With r2SCAN+rVV10, we obtain for polar o-Hf₀.₅Zr₀.₅O₂ with 6.25% of the cations replaced by La and 1.56% of the O sites left vacant as compensation ((001) film, -1% biaxial strain, one Hf₁₅Zr₁₅La₂O₆₃ SQS) an effective number of nearest neighbors of O of 3.3 and an average bond length of O of 2.134 Å. Calculations on polar o-Hf₀.₅Zr₀.₅O₂ with 6.25% of the cations replaced by Er and 1.56% of the O sites left vacant as compensation (unstressed, disorder represented by a single Hf₁₅Zr₁₅Er₂O₆₃ quasirandom cell) with r2SCAN+rVV10 yield an effective number of nearest neighbors of O of 3.4 and an average bond length of O of 2.140 Å. Calculations on Hf₀.₅Zr₀.₅O₂:Ti (Pca2₁, Ti on 6.25% of cation sites) (epitaxially strained to the (111) plane of the polar phase at -1% biaxial strain, in its own lowest-energy orientation, single Hf₁₅Zr₁₅Ti₂O₆₄ SQS) with r2SCAN+rVV10 yield an effective number of nearest neighbors of O of 3.4 and an average bond length of O of 2.120 Å. Calculations on t-Hf₀.₅Zr₀.₅O₂:Y (P42/nmc) with 6.25% Y on the cation sublattice and 1.56% charge-compensating V_O on the O sublattice (epitaxially strained to the (111) plane of the polar phase at -2% biaxial strain, in its own lowest-energy orientation, single Hf₁₅Zr₁₅Y₂O₆₃ SQS) with r2SCAN+rVV10 (remark: the tetragonal cell is distorted, and is tetragonal only on average) yield an effective number of nearest neighbors of O of 3.4 and an average bond length of O of 2.147 Å. Calculations on polar orthorhombic (Pca21) Hf0.5Zr0.5O2 with Ge on 6.25% of the cation sites (clamped to the polar phase's (001) plane at -3% biaxial strain, in its own lowest orientation, one quasi-random Hf15Zr15Ge2O64 cell) with r2SCAN+rVV10 yield an effective number of nearest neighbors of O of 3.2 and an average bond length of O of 2.104 Å. Calculations on monoclinic (P21/c) ZrO2 with Y on 6.25% of the cation sites and Ta on 6.25% of the cation sites (stress-free, one quasi-random Zr28Y2Ta2O64 cell) with r2SCAN+rVV10 yield an effective number of nearest neighbors of O of 3.4 and an average bond length of O of 2.140 Å. With r2SCAN+rVV10, we obtain for t-Hf₀.₅Zr₀.₅O₂:Ba (P42/nmc) with 3.12% Ba on the cation sublattice and 1.56% charge-compensating V_O on the O sublattice (epitaxially strained to the (111) plane of the polar phase at -2% biaxial strain, in its own lowest-energy orientation, single Zr₁₆Hf₁₅BaO₆₃ SQS) (remark: the tetragonal cell is distorted, and is tetragonal only on average) an effective number of nearest neighbors of O of 3.3 and an average bond length of O of 2.136 Å. With r2SCAN+rVV10, we obtain for Hf₀.₂₅Zr₀.₇₅O₂:Ce (Pca2₁, Ce on 3.12% of cation sites) (unstressed, disorder represented by a single Zr₂₄Hf₇CeO₆₄ quasirandom cell) an effective number of nearest neighbors of O of 3.4 and an average bond length of O of 2.146 Å. With r2SCAN+rVV10, we obtain for polar o-Hf₀.₅Zr₀.₅O₂ with 3.12% of the cations replaced by Mg and 1.56% of the O sites left vacant as compensation (epitaxially strained to the (001) plane of the polar phase at -3% biaxial strain, in its own lowest-energy orientation, single Zr₁₆Hf₁₅MgO₆₃ SQS) an effective number of nearest neighbors of O of 3.4 and an average bond length of O of 2.124 Å. With r2SCAN+rVV10, we obtain for the antipolar Pbca phase of HfO₂ with 12.5% of the cations replaced by Al, another 6.25% by Ce and 3.12% of the O atoms removed for charge compensation (unstressed, disorder represented by a single Hf₂₆Al₄Ce₂O₆₂ quasirandom cell) an effective number of nearest neighbors of O of 3.3 and an average bond length of O of 2.099 Å. Calculations on vacancy-compensated Er-doped Hf₀.₅Zr₀.₅O₂ (monoclinic, P21/c) with 6.25% Er on cation sites and 1.56% vacancies on O sites (epitaxially strained to the (001) plane of the polar phase at +2% biaxial strain, in its own lowest-energy orientation, single Hf₁₅Zr₁₅Er₂O₆₃ SQS) with r2SCAN+rVV10 yield an effective number of nearest neighbors of O of 3.4 and an average bond length of O of 2.136 Å. Calculations on wurtzite AlN with Ca on 8.33% of the cation sites and O on 8.33% of the anion sites (unstressed, disorder represented by a single Al₄₄Ca₄N₄₄O₄ quasirandom cell) with r2SCAN+rVV10 yield an effective number of nearest neighbors of O of 3.2 and an average bond length of O of 1.883 Å. Calculations on t-Hf₀.₅Zr₀.₅O₂:Al (P42/nmc) with 6.25% Al on the cation sublattice and 1.56% charge-compensating V_O on the O sublattice (epitaxially strained to the (111) plane of the polar phase at +3% biaxial strain, in its own lowest-energy orientation, single Hf₁₅Zr₁₅Al₂O₆₃ SQS) with r2SCAN+rVV10 (remark: the tetragonal cell is distorted, and is tetragonal only on average) yield an effective number of nearest neighbors of O of 3.1 and an average bond length of O of 2.106 Å. With r2SCAN+rVV10, we obtain for antipolar orthorhombic (Pbca) Hf0.5Zr0.5O2 with Mg on 9.38% of the cation sites and compensating vacancies on 4.69% of the O sites (stress-free, one quasi-random Zr15Hf14Mg3O61 cell) an effective number of nearest neighbors of O of 3.4 and an average bond length of O of 2.131 Å. Calculations on t-Hf₀.₅Zr₀.₅O₂:Er (P42/nmc) with 12.5% Er on the cation sublattice and 3.12% charge-compensating V_O on the O sublattice (unstressed, disorder represented by a single Hf₁₄Zr₁₄Er₄O₆₂ quasirandom cell) with r2SCAN+rVV10 yield an effective number of nearest neighbors of O of 3.5 and an average bond length of O of 2.164 Å. With r2SCAN+rVV10, we obtain for (La,Y):ZrO₂, tetragonal P42/nmc, 6.25% La plus 6.25% Y cation-site substitution with compensating vacancies on 3.12% of O sites (unstressed, disorder represented by a single Zr₂₈La₂Y₂O₆₂ quasirandom cell) an effective number of nearest neighbors of O of 3.4 and an average bond length of O of 2.174 Å. Calculations on polar o-Hf₀.₅Zr₀.₅O₂ with 12.5% of the cations replaced by Al and 3.12% of the O sites left vacant as compensation ((111) film, 0% biaxial strain, one Hf₁₄Zr₁₄Al₄O₆₂ SQS) with r2SCAN+rVV10 (remark: the polar phase is strongly distorted; a more distorted form of the stress-free polar phase is lower) yield an effective number of nearest neighbors of O of 3.1 and an average bond length of O of 2.086 Å. Calculations on tetragonal (P42/nmc) ZrO2 with Sc on 3.12% of the cation sites and Ta on 3.12% of the cation sites (stress-free, one quasi-random Zr30ScTaO64 cell) with r2SCAN+rVV10 yield an effective number of nearest neighbors of O of 3.3 and an average bond length of O of 2.147 Å.